Computed values

When ScCdCuTl2Te4 (C2/m, no. 12) is calculated with r2SCAN, the r2SCAN BTE lattice thermal conductivity along c at 300 K is 0.18 W/mK.
We ran an optimally tuned hybrid on wurtzite aluminum nitride (P63mc, no. 186) and found that its theoretical energy gap is 6.48 eV. Experimentally, it has a band gap of 5.9 eV (hexagonal, 293 K).
We ran r2SCAN on a (011) slab of KVO3 (potassium metavanadate) (Pma2, no. 28) and found that its surface energy σ is 0.24 J m⁻².
When orthorhombic MgSiN2 (Pna21) is calculated with r2SCAN with the gap of HSE06, with independent particles, the largest principal refractive index in the long-wavelength limit is 1.98 and the WDD single-effective-oscillator energy E_o is 10.3 eV.
We ran r2SCAN on La3NaO4 (Pm-3m, no. 221) and found that its density is 6.43 g/cm³, its energy relative to competing phases is 138 meV atom⁻¹, its cohesive energy is 5.96 eV atom⁻¹ and its D(E_F) is 0.24 per eV per atom.
When Zn2Dy2Ba3As2O5 (P42/mnm, no. 136) is calculated with r2SCAN+rVV10, the average volume per atom is 19.1 Å³ per atom.
We ran r2SCAN+rVV10 on PdSeS (P212121, no. 19) (temperature: 300) and found that its r2SCAN-BTE phonon thermal conductivity at 300 K, maximised over all directions is 20.23 W/mK, its direction-averaged phonon thermal conductivity of the isotopically pure crystal at 300 K from the Boltzmann transport equation with r2SCAN is 13.46 W/mK, its 4-phonon to total scattering rate ratio for heat-carrying modes (phonon BTE, r2SCAN, 300 K) is 10.0 %, its r2SCAN BTE mean free path Λ_50 at 50% thermal conductivity accumulation at 300 K is 79.3 nm, its phononic thermal conductivity κ_ph parallel to the crystallographic a axis at 300 K from the BTE at the r2SCAN level is 16.59 W/mK and its lattice thermal cond. κ_latt ∥ b (T = 300 K, r2SCAN, Boltzmann eq.) is 20.23 W/mK.
We ran r2SCAN+DMFT at 600 K with a fixed double counting, paramagnetic, with an assumed rate for phonons on Rh2VO6 (P42/mnm) (double counting: fixed, bands: r2scan, kelvin: 600) (remark: with mostly assumed scattering) and found that its paramagnetic ρ_DMFT(600 K) is 322 μΩ-cm and its S(600 K) from paramagnetic DMFT is 25 uV/K.
When Laves phase Cu3Mg2Si is calculated with r2SCAN, the shear modulus G is 73 GPa and the modulus of elasticity is 180 GPa.
We ran PBEsol on Be2Ta (Fd-3m, no. 227) and found that its total magnetic moment per atom is 0.00 μB per atom.
When Al3AsSe3 (R3m, no. 160) is calculated with DD-RSH-CAM with spin-orbit coupling, the theoretical energy gap is 2.12 eV.
When RhCoMgS4 (Imma, no. 74) (temperature: 300) is calculated with Boltzmann equation in r2SCAN, the r²SCAN-calculated mean κ_ph at 300 K is 21.8 W/mK, the κ_lat along the lowest-conductivity axis (T = 300 K, BTE, r²SCAN) is 20.04 W/mK, the highest-to-lowest directional ratio of lattice thermal conductivity κ_l at 300 K obtained by solving the BTE with r2SCAN force constants is 1.16, the mean ratio of phonon line width to phonon frequency at 300 K (DFT-BTE, r2SCAN) is 0.40 % and the Wigner coherence term as a fraction of the total lattice thermal conductivity at 300 K (r2SCAN, Boltzmann transport) is 0.89 %.
When SnBa3S (Pnma, no. 62) is calculated with r2SCAN, the E_f is -1.40 eV atom⁻¹.
We ran r2SCAN+U on Cr2MnNiO6 (R3, no. 146) (temperature: 300) (remark: without scattering by spins) and found that its phonon thermal conductivity κ_ph in the direction where it is highest, from the Boltzmann equation with r2SCAN+U at 300 K is 27.83 W/mK, its average lattice thermal conductivity of the isotopically pure crystal at 300 K (BTE, r2SCAN+U) is 27.03 W/mK, its lattice thermal conductivity along the a axis at 300 K from the Boltzmann transport equation with r2SCAN+U is 25.94 W/mK, its κ_lat,b (300 K, BTE, r²SCAN+U) is 25.94 W/mK and its κ_L along c at 300 K (r2SCAN+U, phonon BTE) is 27.83 W/mK.
When (NO)(BF4) (nitrosyl tetrafluoroborate) (P212121, no. 19) is calculated with HSE06, the theoretical direct band gap is 5.22 eV.
When BiPbAsS (R3m, no. 160) is calculated with HSE06 (remark: without spin-orbit coupling), the theoretical energy gap is 0.52 eV.
We ran r2SCAN on Al3Au9Sm2 (C2/c, no. 15) and found that its bulk modulus is 118 GPa.
We ran HSE06 on Ag2InGaTe2Se2 (P1) and found that its theoretical direct band gap is 1.07 eV.
When Ir2SnBaO6 (R-3, no. 148) (temperature: 300) is calculated with HSE06, the lattice thermal conductivity along the c axis at 300 K (BTE, HSE06) is 4.25 W/mK.
We ran r2SCAN on a (001) slab of Ti2La2O5S2 (I4/mmm, no. 139) and found that its ionization potential (IP) is 6.52 eV.
When NbVO5 (P4) is calculated with r2SCAN, the high-frequency dielectric constant ε_∞ (r2SCAN) is 5.18.
When SiO2 (silicon dioxide) (P21, no. 4) is calculated with HSE06, the theoretical energy gap is 1.65 eV. Experimentally, SiO2 (phase not stated) has a band gap of 9.0 eV (indirect).
We ran r2SCAN on Ba(IO3)2 (barium iodate) (C2/c, no. 15) and found that its shear modulus G is 17 GPa and its modulus of elasticity is 41 GPa.
When CsBa5Ta4Nb2O18 (Pmmm) (wavelength: 633, thickness: 10) is calculated with PBEsol, the smallest principal value of ħω_p is 3.22 eV, the intermediate-to-maximum principal plasma frequency ratio is 0.98, the photon-energy span of the optically clear window above the lowest-lying plasmon mode is 2.47 eV, the reflectivity at 633 nm is 41 %, the LSPR quality factor −ε′/ε″ (λ = 633 nm) is 0.70 and the lightness in CIE L*a*b* colour space is 30.
We ran HSE06 on Al6TeO12 (P-1, no. 2) and found that its average volume per atom is 9.8 Å³ per atom.
We ran r2SCAN on a (101) slab of BeAg2SiTe4 (I-42m, no. 121) (remark: perhaps lowered by a distortion) and found that its surface energy σ is 0.25 J m⁻².
We ran HSE06 on CaAs2O6 (P-31m) (temperature: 300) and found that its lattice thermal conductivity along the c axis at 300 K (BTE, HSE06) is 7.52 W/mK.
When CeSrBaO4 (Pmc21, no. 26) is calculated with HSE06, the theoretical energy gap is 4.18 eV.
When Sr4Ti5Si4O22 (C2/m) is calculated with r2SCAN, the total magnetic moment per atom is 0.00 μB per atom.
We ran r2SCAN on Al4Li3AsS6 (R3, no. 146) (temperature: 300) and found that its r2SCAN BTE lattice thermal conductivity along c at 300 K is 19.08 W/mK.
When InAu2Tb2 (P4/mbm, no. 127) is calculated with r2SCAN, the shear modulus G is 34 GPa and the modulus of elasticity is 90 GPa.
When N2S4O2 (P-1, no. 2) is calculated with r2SCAN+rVV10, the E_f is -0.11 eV atom⁻¹.